Calculated properties

We ran DFT (PBE) on cubic TiZrSrBaO6 (#216) (remark: doubtful: it includes the strain energy of another functional's geometry) and found that its E_mix (ref. BaSrTi2O6 and BaSrZr2O6, both Fm-3m) is 0.672 meV per atom.